Computed values

HISS predicts that a defect pair of Y substituting for Zr and an O vacancy defect in HfZrO4 [Pc] (on the O site with 1 Hf + 2 Zr neighbours at a mean 2.11 Å, net spin 0 μB at charge -1 and 1 μB at charge -2, in a metastable form at charge -1) (remark: one charge is never the lowest (negative U); the pair isn't bound at some charges; such values missed their lab check) has a relaxation energy (charge -1, from the geometry of charge -2) of 0.96 eV, a Huang Rhys factor (charge -1, from the geometry of charge -2) of 24, an effective phonon energy (charge -1, along the -1/-2 configuration coordinate) of 33 meV, a relaxation energy (charge -2, from the geometry of charge -1) of 0.83 eV, a Huang Rhys factor (charge -2, from the geometry of charge -1) of 21 and an effective phonon energy (charge -2, along the -1/-2 configuration coordinate) of 32 meV. PBEsol ΔSCF on r2SCAN+rVV10 geometries gives an N atom (in C4H13N2O3Si; bonded to 2 C and Si) of the adsorbed product of the step O-SiH(NMe2)2* + O3 → O-Si(NMe2)2(OOOH)* (earlier: SiH(NMe2)3 binds at O-H and loses NMe2 as HNMe2) on (101) face of alpha-cristobalite SiO2 carrying 4.9 hydroxyls per square nanometre as single silanols (coverage 0.61 per nm²) (remark: its lab check passed, but had no case like this; the product may have lower forms) a core-level N 1s binding energy (from the vacuum level of the adsorbate-free surface, calibrated to one measured line) of 404.42 eV. HSE06+D3(BJ) predicts that a near-interface V_Mo in a-HfO2/1L MoS2 (3.1 Å into the monolayer MoS2 from interface 2, at a site bonded to 6 S, Fermi level at the VBM of monolayer MoS2, against bcc Mo) (remark: one site in one model; not converged with the cell's size; a broken-symmetry spin state; a hybrid's energy for a metal is a doubtful reference; not checked against measurements) has a formation energy (charge +4) of 4.92 eV, a formation energy (charge +3) of 5.28 eV and a formation energy (charge +2) of 5.90 eV. r2SCAN+rVV10 gives Co_3 on β-Si3N4(10-10) (4.5 NH2 nm⁻² and 4.5 NH nm⁻²) (unreacted with the surface) (remark: this method missed its lab check; may include a change of the surface itself; an atom lies within the surface; the flat form isn't level) an energy of the heaped or upright form less the flat-lying form of 0.34 eV. LAK with a full core hole on r2SCAN geometries gives an O atom (neighbours In at 2.04 Å (which has 5 O), In at 2.10 Å (5 O), In at 2.11 Å (5 O), In at 2.44 Å (7 O)) in In-Ga-Zn oxide (amorphous, 4:1:1 metal atomic ratio) (defect-free, quenched sample 7, rearranged to a lower form, 1 eV broadening, energy scale calibrated to ZnO's measured peak) (remark: such values missed their lab check; a learned potential made the glass) an onset of the O K-edge absorption (where the cross-section reaches 0.25 Mb) of 531.79 eV, a centroid of the O K-edge absorption (over 528 to 548 eV) of 538.36 eV, a peak energy of the O K-edge absorption (1st of 2 peaks) of 533.3 eV and a peak energy of the O K-edge absorption (2nd of 2 peaks) of 539.1 eV. DFT-PBEsol gives disorder due to antisite defects in CoSi2 [Fm-3m] (long-range order parameter 0.50, where 1 is ordered and 0 random, begun with parallel moments) (remark: the lattice partly rebuilt itself on relaxing; a cell changed shape, which a film might not allow; not fully relaxed) a shortest distance from Co to the nearest Co of 2.24 Å, a shortest distance from Co to the nearest Si of 2.10 Å and a shortest distance from Si to the nearest Si of 2.29 Å. rev-vdW-DF2//r2SCAN+rVV10 predicts that the reaction Ti* + WCl6(g) → [1 W in Ti's place, with 2 Cl adsorbed]* + TiCl4(g) at a top Ti atom (originally bonded to 5 O) on clean anatase TiO2(101) (1.55 nm² cell) (remark: not checked against measurements) has a reaction energy of the conversion of -1.29 eV. harmonic transition-state theory on RPBE//rev-vdW-DF2 gives the reaction Al(iPr-amd)(CH3)* → Al(CH3)* + iPr-amd* on Al/Cu-terminated η2-CuAl(001) (axes b < c < a) (iPr-amd: N,N'-diisopropylacetamidinate) (remark: the barrier may be far too high, as the path may not begin at the reactant's lowest pose) a log10 of the forward rate constant in s⁻¹ (200 °C) of 2.8, a log10 of the forward rate constant in s⁻¹ (300 °C) of 4.9, a log10 of the forward rate constant in s⁻¹ (400 °C) of 6.4 and a log10 of the backward rate constant in s⁻¹ (300 °C, per site at unit coverages) of -0.6. hybrid DFT (HSE06) predicts that a defect pair of a Ga substitutional and a Zn substitutional in Si (net spin 1 μB at charge 0 and 0 μB at charge -1) (remark: such values missed their lab check) has an emission width at 0 K (electron capture at charge 0) of 0.12 eV and an emission width at 0 K (hole capture at charge -1) of 0.06 eV. B3LYP-D4/C-PCM predicts that ethylenediamine-assisted hydrolysis of the Si–C bond in the low-k organosilicate cluster model Si(OH)F2–CH3 in aqueous solution (3 further explicit waters, etchant at 1 mol/L, associative path) (remark: this method missed its lab check) has a Gibbs energy rise at 25 °C (between the two points that set ωB97M-V's barrier) of 155.7 kJ/mol. r2SCAN+rVV10 predicts that ZrO2:Er (Pca2₁, 6.25% cation-site substitution, 1.56% of O sites vacant for charge balance) ((001) film at -2% biaxial strain, one quasi-random Zr30Er2O63 cell, uniform polarization reversal with oxygen crossing the cation planes, through Pbcm) (remark: this method missed its lab check; real films switch at far lower fields) has an intrinsic coercive field from the path's steepest slope (forward) of 17.2 MV/cm and an intrinsic coercive field from the path's steepest slope (backward) of 15.3 MV/cm. DFT (r2SCAN) gives an In atom (bonded to 4 O; 2.88 Å from the defect) at an O vacancy holding two H (charge +2; as one H on metal and a hydroxyl; the missing O was bonded to 3 Ga; nearest metals Ga at 1.5 Å, Zn at 2.9 Å, Ga at 3.0 Å, Ga at 3.0 Å and Ga at 3.0 Å) in In-Ga-Zn oxide (amorphous, 1:4:1 metal atomic ratio) (remark: such values missed their lab check, which had only other elements; a learned potential made the glass; includes a lasting rearrangement of the glass) a quadrupole coupling C_Q of ¹¹⁵In of 225 MHz and a field-gradient asymmetry η of 0.31. rev-vdW-DF2 gives the band of the C-H stretch of CH3 bonded to C (the higher in wavenumber of 2 such; 2 modes per cell) at the reacting site after the step SiH3(NiPr2) → SiH3* + NiPr2* on bare Ru(0001) (1.0 nm² cell) (remark: not checked against measurements; the product may have lower forms) an infrared intensity (per cell, field normal to the surface) of 25 km/mol. DD-r2SCAN gives La on Zr's site next to Ta on Zr's site in monoclinic ZrO2 [P21/c] (in its lowest form at each charge) (remark: the supercell may bias an open shell's anisotropy; not checked against measurements) a slope of the formation energy with tensile biaxial strain in the (001) plane (charge -1, Fermi level at the valence band top) of -229 meV/% and a slope of the formation energy with tensile strain under uniaxial stress along [100] (charge -1, Fermi level at the valence band top) of -103 meV/%. hybrid DFT (HSE06) predicts that a Si dangling bond (backed by two Si and one O) with added SH near the interface of SiO2 on Si0.75Ge0.25(001) strained to Si (0.8 Å into the Si0.75Ge0.25 from interface 2) (remark: one site in one model; the site was built around H, so may be tight; a lower structure may be missing; not checked against measurements) has a passivation reaction energy (negative if exothermic) exchanging atoms with orthorhombic S8 and H2 molecules (Fermi level at mid-gap of Si0.75Ge0.25) of -0.05 eV and a passivation reaction energy (negative if exothermic) from H2S, releasing 1/2 H2 (Fermi level at mid-gap of Si0.75Ge0.25) of 0.38 eV. r2SCAN+rVV10 predicts that the etch step *La + *OH + HF(g) → *La-F + H2O(g) (HF turning OH into H2O) on hydroxylated hexagonal La2O3(0001), with 10.0 OH per nm² (1.20 nm² cell) (remark: the saddle covers only a later part of the step; the surface has many forms, and lower ones may exist; the surface is metastable, as it has a lower form) has a change in the cell's outward dipole (at the transition state, from the surface before the step) of -0.23 e Å. PBEsol ΔSCF on r2SCAN+rVV10 geometries gives a surface Ta atom (bonded to 10 Ta, and to B of the adsorbate; level with the adsorbate-free surface's top heavy atom) beside the adsorbed product of the step BH3 → BH2* + H* on clean (110) surface of tantalum (coverage 0.81 per nm²) (remark: its lab check passed, but had no case like this; the product may have lower forms) a core-level Ta 4f7/2 binding energy (from the Fermi level, calibrated to one measured line) of 22.01 eV and a core-level Ta 4f7/2 binding-energy shift (relative to the substrate's own line) of 0.45 eV. r2SCAN on r2SCAN+rVV10 geometries gives a free-standing wurtzite (P6_3mc) GaN(0001) slab with 6 cation layers (2×2 cell, with 1 × (Cl⁻ added on the positive face and H⁺ added on the negative face) per 35 Å² cell) (remark: not checked against measurements; unsure, as the film's gap is nearly or fully closed in r2SCAN+rVV10; without spin, though a triplet is lower in r2SCAN+rVV10; it may have no barrier to the lower form; sensitive to the arrangement of H; only metastable) a vacuum level at the polarization's positive face minus that at its negative face of -0.91 eV. G0W0@ωB97X-D3(BJ)//ωB97X-D3(BJ) predicts that gaseous MoO(OEt) (name: ethoxooxomolybdenum) (remark: not checked against measurements) has a binding energy of occupied level 19 (counted from the highest, with levels of like energy grouped) of 30.6 eV. r2SCAN+rVV10 predicts that the added Al atom (originally bonded to 5 F) carrying 2 PEt3 on α-AlF3(01-12) with one extra AlF3 formula unit (1.92 nm² cell) (remark: a state may be metastable) has a Bader charge of the Al atom of 2.50 e, a total Bader charge of the ligands of 0.28 e, an outward displacement of the Al atom of 0.76 Å, a length of the Al atom's shortest bond to the surface of 1.82 Å and a number of the Al atom's remaining bonds to the surface of 2. r2SCAN+rVV10 predicts that a shorted capacitor of polar (Pca21) Hf0.5Zr0.5O2 (001) on Ti-ended TiN(111) and under Ta(110) (8 cation planes thick, ordered alloy, rock-salt TiN and bcc Ta strained to fit the film, abrupt single-domain model, polarization counted from cubic fluorite) (remark: not checked against measurements) has a difference between the polarities in the two interfaces' mean electron barrier (polarized up minus down) of 0.64 eV, an energy difference between the polarities (polarized up minus down) of -0.27 J/m² and a voltage on the top electrode that makes both polarities equally stable (to first order) of 0.25 V. hybrid DFT (HSE06) predicts that a defect pair of S substituting for O and an O vacancy defect in ZrSiO4 [I4_1/amd] (in the lowest form on its migration path) (remark: not checked against measurements) has a relaxation volume (charge +2, Fermi level at the valence band top) of 9.8 Å³ and a relaxation volume (charge +2, Fermi level at the conduction band bottom) of 18.6 Å³. DFT (r2SCAN) gives N diffusion along the Σ9 (221)[1-10] STGB in fcc Ir (remark: this method missed its lab check) a migration barrier of the interstitial N (along [1-10]) of 0.69 eV and a migration barrier of the interstitial N (along [11-4]) of 1.87 eV. harmonic transition-state theory on optB88-vdW//rev-vdW-DF2 predicts that the reaction hfac* + HI* → Hhfac* + I* on Cu(111) (Hhfac: hexafluoroacetylacetone (enol), hfac: hexafluoroacetylacetonate) (remark: the same calculation in rev-vdW-DF2 missed its lab check on barriers; the path may rise further; only an estimate, as no saddle converged) has a log10 of the forward rate constant in s⁻¹ (200 °C, per site at unit coverages) of 10.9, a log10 of the forward rate constant in s⁻¹ (300 °C, per site at unit coverages) of 11.2, a log10 of the forward rate constant in s⁻¹ (400 °C, per site at unit coverages) of 11.4 and a log10 of the backward rate constant in s⁻¹ (300 °C, per site at unit coverages) of 1.0. DFT (r2SCAN) gives Hf0.5Zr0.5O2:Sr (Pca2₁, 3.12% cation-site substitution, 1.56% of O sites vacant for charge balance) ((111) film at -2% biaxial strain, one quasi-random Zr16Hf15SrO63 cell, uniform polarization reversal with the polar and spacer layers swapping roles) (remark: not checked against measurements) a switching barrier of 42.2 meV per formula unit, an energy of the reversed state relative to the start, with the dopants left in place of 28.3 meV per formula unit and a spontaneous polarization (half the charge switched along c) of 49.3 μC/cm². r2SCAN ΔSCF on r2SCAN+rVV10 geometries predicts that an F atom (bonded to C; F-C 1.37 Å; one of 3 alike) of intact adsorbed hexafluoroacetylacetone (enol) on fluorinated monoclinic HfO2(001), with 7.6 bridging F per nm² (coverage 0.95 per nm²) (remark: not checked against measurements; one of several forms of this termination; the surface is metastable, as it has a lower form; at best metastable, as a reacted form is lower) has a core-level F 1s binding-energy shift (relative to F bonded to C in gaseous Hhfac, F-C 1.35 Å) of -1.42 eV, an initial-state part of the F 1s shift (relative to F bonded to C in gaseous Hhfac, F-C 1.35 Å) of -0.10 eV and a final-state (screening) part of the F 1s shift (relative to F bonded to C in gaseous Hhfac, F-C 1.35 Å) of -1.32 eV. PBEsol ΔSCF on r2SCAN+rVV10 geometries predicts that a C atom (in C2H6N; bonded to 3 H and N; C-N 1.43 Å) of reacted ZrCp(NMe2)3 (split into C9H17N2Zr (on Al and N) and C2H6N (on Al)) on clean AlN(10-10) (coverage 0.59 per nm²) (remark: its lab check passed, but had no case like this; other products may be lower) has a core-level C 1s binding energy (from the vacuum level of the adsorbate-free surface, calibrated to one measured line) of 290.53 eV. RPBE//rev-vdW-DF2 gives AlH(N(CH3)2)2 adsorbed on Al-terminated Ni2Al3(10-11) (remark: the same calculation in rev-vdW-DF2 missed its lab check) an adsorption energy (negative if bound) of -1.83 eV and a formation energy (against Al(s), CH4(g), NH3(g) and H2(g)) of 2.73 eV. hybrid DFT (HSE06) gives F interstitial in amorphous In-Ga-O (In:Ga = 1:2) (at a site where it rests at charge -1 as a fluoride ion, with F bonded to Ga at 1.98 Å, In at 2.17 Å, In at 2.29 Å, Fermi level at the conduction band minimum, against ½F2) (remark: a learned potential made the glass; not checked against measurements; one site in one model; includes a lasting rearrangement of the glass) a formation energy (charge -1) of -3.00 eV. hybrid DFT (HSE06) predicts that Ca substituting for Ga in GaSb (with the pure elements as reservoirs) (remark: an unsure finite-size correction; not checked against measurements) has a formation energy with Fermi level in mid gap of 0.49 eV, a most stable charge with Fermi level in mid gap of -1 e, a formation energy with Fermi level at valence band top (charge 0) of 0.91 eV and a formation energy with Fermi level at valence band top (charge -1) of 0.93 eV. r2SCAN ΔSCF on r2SCAN+rVV10 geometries gives an S atom (in SH; bonded to H, and to 2 Zn of the surface) of reacted H2S (split into SH (on Zn) and H (on O)) on clean (10-10) surface of wurtzite ZnO (coverage 0.75 per nm²) (remark: not checked against measurements; other products may be lower) a core-level S 2p3/2 binding-energy shift (relative to S bonded to 2 H in gaseous H2S) of -2.55 eV, an initial-state part of the S 2p3/2 shift (relative to S bonded to 2 H in gaseous H2S) of -0.02 eV and a final-state (screening) part of the S 2p3/2 shift (relative to S bonded to 2 H in gaseous H2S) of -2.53 eV. DFT (r2SCAN) gives Hf0.5Zr0.5O2:Mg (Pca2₁, 6.25% cation-site substitution, 3.12% of O sites vacant for charge balance) ((001) film at +2% biaxial strain, one quasi-random Hf15Zr15Mg2O62 cell, uniform polarization reversal with oxygen crossing the cation planes, through Pbcm) (remark: not checked against measurements) a switching barrier of 170.1 meV per formula unit, an energy of the reversed state relative to the start, with the dopants left in place of 19.3 meV per formula unit and a spontaneous polarization (half the charge switched along c) of 71.9 μC/cm².